Computed values

harmonic transition-state theory on RPBE//rev-vdW-DF2 gives Ru(hfac)(CO)* → Ru(CO)* + hfac* on the Ru(0001) surface (hfac: hexafluoroacetylacetonate) (remark: the saddle has no imaginary mode on a rigid slab) a log10 of the forward rate constant in s⁻¹ (200 °C) of 5.9, a log10 of the forward rate constant in s⁻¹ (300 °C) of 7.1, a log10 of the forward rate constant in s⁻¹ (400 °C) of 8.0 and a log10 of the backward rate constant in s⁻¹ (300 °C, per site at unit coverages) of 8.6.